According to our DFT code (r2SCAN), silicon (dopant: gallium, concentration: 10^19.42 atoms/cm³, growth temperature: 1200 °C) (remark: an upper limit) has a log₁₀(compensating charge density/cm⁻³) of 12.
According to our DFT code (r2SCAN), ZnTe doped to 10^16.9 cm⁻³ with copper and grown at 520 °C with the anion chemical potential a fraction 1 of the way from the anion-poor to the anion-rich limit (remark: an upper limit) has a log₁₀(compensating charge density/cm⁻³) of 12.
At the VASP (PBEsol) level, Ge, doped with 10^20.2 cm⁻³ Ga, grown at 875 °C (remark: an upper limit) shows a log₁₀(compensating charge density/cm⁻³) of 12.
According to HSE06 defect energies with mass action, WS₂ doped to 10^20.55 cm⁻³ with niobium and grown at 1100 °C with the anion chemical potential a fraction 0.88 of the way from the anion-poor to the anion-rich limit (remark: an upper limit) has a log₁₀(compensating charge density/cm⁻³) of 12.
According to our DFT code (r2SCAN), MoS₂ doped to 10^19 cm⁻³ with niobium and grown at 475 °C with the anion chemical potential a fraction 0.1 of the way from the anion-poor to the anion-rich limit (remark: an upper limit) has a log₁₀(compensating charge density/cm⁻³) of 12.
At the VASP (PBEsol with hybrid band edges) level, MoS₂ doped to 10^17.85 cm⁻³ with phosphorus and grown at 680 °C with the anion chemical potential a fraction 0.65 of the way from the anion-poor to the anion-rich limit (remark: an upper limit) shows a log₁₀(compensating charge density/cm⁻³) of 12.
According to our DFT code (r2SCAN), SnSe, doped with 10^18.5 cm⁻³ Na, grown at 300 °C with anion share 1 and 10^−2 bar of hydrogen, annealed at 250 °C (remark: an upper limit) has a log₁₀(compensating charge density/cm⁻³) of 12.
According to HSE (33% exact exchange) defect energies with PBEsol corrections in mass action, GaSb doped to 10^17.6 cm⁻³ with zinc and grown at 500 °C with the anion chemical potential a fraction 0.55 of the way from the anion-poor to the anion-rich limit (remark: an upper limit) has a log₁₀(compensating charge density/cm⁻³) of 12.
According to VASP (PBEsol), SnS doped to 10^18.7 cm⁻³ with lithium and grown at 300 °C with the anion chemical potential a fraction 0.9 of the way from the anion-poor to the anion-rich limit (remark: an upper limit) has a log₁₀(compensating charge density/cm⁻³) of 12.
According to our DFT code (r2SCAN), Si with 45% Ge, doped with 10^20.22 cm⁻³ Ga, grown at 600 °C (remark: an upper limit) has a log₁₀(compensating charge density/cm⁻³) of 12.
According to our DFT code (r2SCAN), silicon alloyed with 35% germanium and grown at 400 °C with 10^19.4 gallium atoms per cubic centimeter (remark: an upper limit) has a log₁₀(compensating charge density/cm⁻³) of 12.
At the VASP (PBEsol with hybrid band edges) level, beryllium-doped GaP with a dopant concentration of 10^17 cm⁻³, annealed at 550 °C after growth at 720 °C, an anion share of 0.3 and a hydrogen partial pressure of 10^−1 bar (remark: an upper limit) shows a log₁₀(compensating charge density/cm⁻³) of 12.
According to our DFT code (r2SCAN), GeSi:Ga,Sn (35% Si, N_Ga = 10^20.12 cm⁻³, N_Sn = 10^20 cm⁻³, T_growth = 750 °C) (remark: an upper limit) has a log₁₀(compensating charge density/cm⁻³) of 12.
At the DFT code (r2SCAN) level, Ge with 50% Si, doped with 10^20 cm⁻³ Ga, grown at 900 °C with 10^−2.5 bar of hydrogen, annealed at 400 °C (remark: an upper limit) shows a log₁₀(compensating charge density/cm⁻³) of 12.
At the HSE (33% exact exchange) defect energies in mass action level, GaSb doped to 10^18.82 cm⁻³ with cadmium and grown at 550 °C with the anion chemical potential a fraction 0.45 of the way from the anion-poor to the anion-rich limit (remark: an upper limit) shows a log₁₀(compensating charge density/cm⁻³) of 12.
According to VASP (PBEsol), Si with 5% Ge, doped with 10^20.3 cm⁻³ B, grown at 650 °C with 10^−1 bar of hydrogen, annealed at 300 °C (remark: an upper limit) has a log₁₀(compensating charge density/cm⁻³) of 12.